First-principles data

Calculations on the (211) surface of Ca3Ir4Ge4 (I-43m) (ending in IrGe (out of CaIrGe) over 2 Ir) with r2SCAN yield a work function of 4.26 eV. Calculations on a (001) slab of MoCr2MnAl2 (P4mm, No. 99) (Cr-terminated, with Cr and Al beneath) with r2SCAN yield a work function of 3.69 eV. Calculations on the (001) surface of wilkmanite (Ni3Se4) (C2/m) (ending in Se over Ni) with r2SCAN yield a work function of 5.32 eV. Calculations on a (010) slab of ErCd3 (Cmcm, No. 63) (terminated by 2 Cd, with Er beneath) with r2SCAN yield a work function of 3.98 eV. With r2SCAN+rVV10, we obtain for a (010) slab of Cu2CdSnTe3Se (Cm, No. 8) (Cu-terminated, with 2 Te beneath) a work function of 5.33 eV. With r2SCAN, we obtain for a (11-1) slab of Ba3RuO6 (C2/m, No. 12) (O-terminated, with Ba beneath) a work function of 3.50 eV. Calculations on a (100) slab of HgGeSe (P2_1/m, No. 11) (Hg-terminated, with Se beneath) with r2SCAN+rVV10 yield a work function of 4.32 eV. With r2SCAN, we obtain for a (210) slab of FeB-type HfSi (Si-terminated, with Hf beneath) a work function of 4.16 eV. Calculations on a (11-20) slab of YNi2Al3 (P6/mmm, No. 191) (terminated by half a layer of Al, with Y3Ni2Al beneath) with r2SCAN yield a work function of 3.91 eV. Calculations on a (110) slab of Ba7SrPd3 (Cm, No. 8) (Pd-terminated, with 2 Ba beneath) with r2SCAN+rVV10 yield a work function of 2.91 eV. Calculations on a (110) slab of MnPt5 (C2/m, No. 12) (terminated by half a layer of Mn, with Pt beneath) with r2SCAN yield a work function of 4.72 eV. Calculations on the (110) surface of Zr3TiN (C2/m) (ending in half a plane of N over Ti) with r2SCAN yield a work function of 3.89 eV. With r2SCAN, we obtain for the (111) surface of Ti2Co6B (Fm-3m) (ending in TiCo3 over B) a work function of 5.22 eV. Calculations on a (001) slab of L10 FePt (Pt-terminated, with Fe beneath) with r2SCAN yield a work function of 5.11 eV. Calculations on the (011) surface of Ir3B2 (Imma) (ending in half a plane of Ir over IrB) with r2SCAN yield a work function of 4.95 eV. With r2SCAN, we obtain for the (110) surface of Ta4CoP (P4/mcc) (ending in Ta over CoP) a work function of 3.62 eV. With r2SCAN, we obtain for a (111) slab of C15 YFe2 (Fd-3m, No. 227) (Fe-terminated, with Y beneath) a work function of 3.21 eV. With r2SCAN, we obtain for a (103) slab of CaLaSn (I4/mmm, No. 139) (terminated by half a layer of Ca, with La beneath) a work function of 2.34 eV. With r2SCAN+rVV10, we obtain for a (01-12) slab of ScInTe2 (R3m, No. 160) (In-terminated, with Te beneath) a work function of 3.43 eV. With r2SCAN, we obtain for the (112) surface of Mn2FeAl (Imm2) (ending in Mn2FeAl over Mn2FeAl) a work function of 4.57 eV. Calculations on the (10-1) surface of Pt6Si5 (P21/m) (ending in Pt (out of PtSi) over PtSi, Si (out of PtSi) and PtSi) with r2SCAN yield a work function of 4.84 eV. With r2SCAN, we obtain for the (101) surface of MgZnSi2P4 (I-4) (ending in half a plane of P over Mg) a work function of 3.83 eV. Calculations on the (111) surface of CuZr2S4 (Fd-3m) (ending in half a plane of Zr over Cu) with r2SCAN yield a work function of 3.85 eV. Calculations on a (100) slab of Ca2PdPtSn4 (Amm2, No. 38) (terminated by half a layer of Sn, with CaPd beneath) with r2SCAN yield a work function of 3.90 eV.